Within transition-state theory on HSE06-D3(BJ)//r2SCAN+rVV10, the reaction O-H* + Hf(NO3)4 → O-Hf(NO3)3* + HNO3 at a full inhibitor layer of aniline (bound by aniline + OH* → C6H6N* + H2O; 4.2 per nm²) on amorphous HfO2 with 6.7 OH per nm² (1.19 nm² cell, gas at 10 Pa) (remark: not checked against measurements; a surface atom is drawn up, over an unknown barrier; from a constrained structure, not a true saddle; its electronic state is in doubt; one patch of a glass that a learned potential made; the top may be a constrained point on the way into the layer; with estimated vibrations) is found to have a log10 of the rate constant of the reaction from the adsorbed state in s⁻¹ (250 °C) of -15.7.